First-principles data

r2SCAN+rVV10 run on C26H32N2O8 [No. 2] finished: N 2p electron count per atom (filled states) = 3.5, band center ε_2p − E_VBM of occupied N states = -4.36 eV
r2SCAN run on YZr5 [No. 8] finished: Y 4d electron count per atom (filled states) = 2.3, Y 4d-band center vs. E_F (occupied states) = -1.31 eV, Zr 4d electron count per atom (filled states) = 3.0, Zr 4d-band center vs. E_F (occupied states) = -1.35 eV